formula  case  theory  remark  resonant phonon-scattering frequency [THz]
3C-carborundum  iron dopant on a silicon site, net charge: -1, number of unpaired electrons: 5  r²SCAN + T-matrix  not checked against measurements; the defect's scattering is probably a little low; a weak resonance can come from the cell's size; leaves out scattering by the defect's spin or reorientation  6.2